compound & symmetry & functional & result \\
\hline
Sc4ZrIn3 & I4/mmm & r²SCAN & unscreened Drude plasma energy 2.63 eV; lowest principal unscreened plasma frequency 1.72 eV; lowest bulk plasmon energy 13.33 eV; plasmonic FOM (−Re ε/Im ε) at 633 nm 0.03; solar absorptance of an opaque sample 43 %; luminous transmittance T_lum for a 10 nm thin film 28 % \\
Sn2TaSe6 & C2/m, #12 & r2SCAN+rVV10 & unscreened Drude plasma energy 2.13 eV; lowest principal unscreened plasma frequency 0.43 eV; lowest bulk plasmon energy 18.14 eV; solar absorptance of an opaque sample 64 %; luminous transmittance T_lum for a 10 nm thin film 49 %; energy width ΔE of the hyperbolic window 0.38 eV \\
ScPd6Au2 & P4_2/mnm, #136 & r²SCAN & unscreened Drude plasma energy 4.33 eV; lowest principal unscreened plasma frequency 3.72 eV; plasmonic FOM (−Re ε/Im ε) at 633 nm 0.12; solar absorptance of an opaque sample 39 %; luminous transmittance T_lum for a 10 nm thin film 25 %; energy width ΔE of the hyperbolic window 0.00 eV \\
Ca3Ni2Ge7 & Cmmm, #65 & r²SCAN & unscreened Drude plasma energy 4.70 eV; lowest principal unscreened plasma frequency 3.09 eV; lowest bulk plasmon energy 15.47 eV; plasmonic FOM (−Re ε/Im ε) at 633 nm 0.37; solar absorptance of an opaque sample 37 %; luminous transmittance T_lum for a 10 nm thin film 30 % \\